Computed values

| Compound | Case | Method | Remark | Result |
|---|---|---|---|---|
| TiCl₄ adsorption complex on Si₀.₅Ge₀.₅(100)-(2x1) at an chlorine coverage of one atom per dimer atom | 0.82 intact molecules per nm² | RPBE-D3//r2SCAN+rVV10 | not checked against measurements; one random arrangement of the alloy | adsorption energy (negative if bound) -0.28 eV |
| β-trisilicon tetranitride | oxygen replacing nitrogen, N position 2c on the triad axis, defect charge -1, n_defect = 1 × 10²⁰ cm⁻³, carrier–phonon scattering omitted | PBEsol (partly with r2SCAN force constants) + T-matrix and Boltzmann transport | the same calculation in r2SCAN missed its lab check on dopants that give free carriers; the defect's scattering is probably a little low; this method makes the pure crystal's conductivity far too high | 300 K lattice thermal conductivity k_⊥c 69.2 W/(m K); lattice contribution to the thermal conductivity in the c direction at room temperature 138 W/(m K) |
| gaseous GaHMe2 | name: hydridodimethylgallium | r2SCAN-D4//ωB97X-D3(BJ) | not checked against measurements; the ion is at best metastable | electron affinity (adiabatic) 0.06 eV; vertical detachment energy (VDE) of the anion 0.76 eV |
| Cu(111) (clean surface) | reaction C6H13S* → C6H13* + S* at a full inhibitor layer of hexanethiol (bound by HexSH → C6H13S* + ½ H2; 6.1 per nm²), 1.48 nm² of surface per supercell | transition-state theory on optB88-vdW//r2SCAN+rVV10 | r2SCAN+rVV10 missed its lab check on layers' densities and losses; the product can fall back, so it assumes a further step that takes 1 s; the products may lie far above their lowest places | base-10 logarithm of the per-site net rate in s⁻¹ at 150 °C, assuming no competing reactions -15.0; base-10 logarithm of the per-site net rate in s⁻¹ at 250 °C, assuming no competing reactions -12.2; base-10 logarithm of the per-site net rate in s⁻¹ at 350 °C, assuming no competing reactions -10.2; base-10 logarithm of the per-site net rate in s⁻¹ at 450 °C, assuming no competing reactions -8.8 |